Calculated properties

Calculations on an excess Cu atom in a SiC:H dielectric with 42% H (net charge 0, mean of per-cell minimum-energy sites) with r²SCAN (remark: the glass is a bond-switching model) yield a spin moment of the whole cell (N↑ − N↓) of 1 μB.
With scalar-relativistic CCSD(T), we obtain for an isolated neutral Si–La atom pair (lowest electronic state found, relative to the separated-atom limit) (remark: not checked against measurements) a pair interaction energy at an interatomic distance of 1.2 Å of 72.09 eV, a pair interaction energy at an interatomic distance of 1.3 Å of 48.54 eV, a pair interaction energy at an interatomic distance of 1.4 Å of 32.01 eV, a pair interaction energy at an interatomic distance of 2 Å of -0.070 eV and a pair interaction energy at an interatomic distance of 2.2 Å of -1.857 eV.
With r2SCAN+rVV10, we obtain for the etch step (*O)2(*SiH)SiF + HF(g) → (*O)(*SiH)SiF2 + *OH (HF breaking the Si-O back bond; O inserted in two of its back bonds) on Si(100)-(2×1), with one H on each dimer atom (1.18 nm² cell) a change in outward dipole moment per cell from the initial surface to the adsorbed products of 0.11 e Å.
Calculations on CH3CHC(O)CHCCHC on Ru(0001) with optB88-vdW//rev-vdW-DF2 (remark: the same calculation in rev-vdW-DF2 missed its lab check) yield a formation energy E_f with respect to gaseous CH4, H2O and H2 of 5.92 eV.
With r2SCAN on HSE06 geometries, we obtain for the nitrogen-hydrogen pair (N_O–H_i) in alpha-quartz O2Si (charge -1, spin 1/2, about C1 symmetry, nucleus: Si with 4 O at 1.66 to 1.70 Å, 2.29 Å from the atom with the most spin) (remark: this charge is never the stable one; the isotropic part lacks core polarization) a Fermi-contact hyperfine coupling a for silicon-29 of -581 MHz and an axial spin-dipolar term b of the ²⁹Si A-tensor (A∥ = a_iso + 2b) of -30.5 MHz.
With DFT-LDA, we obtain for wurtzite AlN containing 16.7 at.% scandium relative to total cations ((0001) film, in-plane biaxial strain +3%, a single quasi-random Al40Sc8N48 configuration) (remark: the same calculation in r2SCAN+rVV10 missed its lab check) an ε_xx^∞ (x ⊥ c) of 4.99 and an out-of-plane optical dielectric constant (parallel to c) of 5.28.
With BEEF-vdW on rescaled rev-vdW-DF2 geometries, we obtain for H incorporated interstitially just under the mixed Al–Sc termination of Al3Sc(111) (most favorable subsurface site in the top 2.15 Å for the most weakly adsorbed atom at a coverage of 10.3 H atoms per nm² (9 per supercell), the rest left on the surface) (remark: the same calculation in rev-vdW-DF2 missed its lab check on pure metals) a ΔE vs. H(ads) of 0.24 eV.
With RPBE//rev-vdW-DF2, we obtain for loss of one H atom from adsorbed AlH(CH3) to the surface, forming Al(CH3)* and H*, on Al-terminated CuAl2(001) (θ phase) (remark: the surface itself rearranges) an E_a from the adsorbed reactant of 0.44 eV.
Calculations on the reaction Mo(cht)(CO)3 → C10H7MoO3* + H* (by C-H scission, on the surface's metal atoms; Mo(cht)(CO)3 = tricarbonyl(cycloheptatriene)molybdenum) on clean (100) surface of TiN (supercell area 1.16 nm², p_gas = 10 Pa) with transition-state theory on optB88-vdW//r2SCAN+rVV10 (remark: r2SCAN+rVV10 missed its lab check on sticking probabilities; the adsorbed molecule has a nearly broken bond; with estimated vibrations) yield a lg(k/s⁻¹) for the reaction starting from the adsorbed state, 250 °C of -2.9.
Calculations on an O atom (bonded to 1 Ga and 2 Zn; 3.50 Å from the defect) at interstitial H (charge +1; as a hydroxyl; nearest metals Ga at 2.5 Å, Zn at 2.5 Å, Zn at 2.7 Å, Ga at 2.8 Å and Ga at 3.0 Å) in amorphous form of InGaZnO4 with LAK on r2SCAN geometries (remark: such values missed their lab check; a learned potential made the glass; includes a lasting rearrangement of the glass) yield a ¹⁷O C_Q of -2.69 MHz.
With r2SCAN+rVV10, we obtain for Hf0.5Zr0.5O2 (polar orthorhombic Pca2₁) doped with Sc on 6.25% of the cation sublattice and charge-balanced by vacancies on 1.56% of O sites (Hf15Zr15Sc2O63 SQS (one configuration), (111) film, in-plane strain -2% biaxial, single domain, long axis labelled 1, polarization axis labelled 3 with its sense taken from the fluorite parent) a frozen-ion piezoelectric constant e33 of 0.62 C m⁻², a relaxed-ion minus clamped-ion piezoelectric constant e33 of -2.28 C m⁻² and a clamped-ion elastic constant C33 of 457 GPa.
With r2SCAN+rVV10, we obtain for the reaction Ti(NMe2)4 → Ti(NMe2)3* + NMe2* (Ti(NMe2)4 = tetrakis(dimethylamido)titanium) on bare W(110) (1.13 nm² cell) a d_TS(Ti–N) of the bond cleaved in the reaction of 2.44 Å and a lower bound on the imaginary frequency of the transition state of 118 cm⁻¹.
With ωB97M-V/SMD//B3LYP-D4, we obtain for the aqueous cleavage of the B-O bond of B(OH)2-OSi(OH)3 (a cluster model of borosilicate glass) by water (helped by ethylenediamine) (explicit solvation by 3 further H2O, 1 mol dm⁻³ etchant, by an associative mechanism) (remark: this method missed its lab check) a free energy of the pre-reaction complex with respect to the isolated reactants at 25 °C of -0.2 kJ mol⁻¹, a ΔG of TS1 for B-O bond formation at 25 °C with respect to the separate reactants of 34.9 kJ mol⁻¹, a Gibbs energy change from the separated reactants to the first intermediate (adduct) at 25 °C of 32.8 kJ mol⁻¹, a G(INT2, adduct) − G(separated reactants) at 25 °C of -16.3 kJ mol⁻¹, a free energy at 25 °C of the third activated complex (cleavage of the B-O bond) with the separated reactants taken as zero of 28.6 kJ mol⁻¹ and a ΔG(separated reactants → product complex) at 25 °C of -4.9 kJ mol⁻¹.
With r2SCAN with a full core hole, we obtain for an O atom (neighbours Ga at 1.83 Å (which has 5 O), In at 2.05 Å (5 O), In at 2.12 Å (5 O)) in amorphous In-Ga oxide (In:Ga = 1:1) (defect-free, quenched sample 4, 1 eV broadening, energy scale calibrated to ZnO's measured peak) (remark: not checked against measurements; a learned potential made the glass) an O K-edge σ_abs at peak 1 of 2 of 0.77 Mb and an O K-edge XANES peak height (absolute cross section, 2nd of 2 peaks) of 1.21 Mb.
With r2SCAN+rVV10, we obtain for a free-standing (-101) film of 8 cation layers cut from monoclinic (P21/c) Hf0.5Zr0.5O2 (Hf and Zr in alternate planes, with 1 × (3 O replaced by 2 N) on each face per 35 Å² cell) (remark: not checked against measurements) a surface stress f along the 5.21 Å cell axis (f > 0 for tension) of -0.34 N/m, a τ_⊥ (surface stress normal to the 5.21 Å cell edge, tension positive) of 0.28 N/m and a shear surface stress abs(f_12) (axis 1 along the 5.21 Å lattice vector) of 0.00 N/m.
Calculations on the gas-phase dissociation Ir(acac)(C2H4) → Ir(C2H4) + acac (acac: acetylacetonato) with PBE0-D3(BJ)//ωB97X-D3(BJ) (remark: not checked against measurements) yield a D_0 of 3.69 eV.